First-principles data

GGA-PBEsol run on tetragonal YHfCu2 [P4/mmm] finished: elastic Debye temperature = 263.6 K
r2SCAN meta-GGA run on orthorhombic CaAg3Al2 [Cmmm] finished: formation energy = -0.28 eV/atom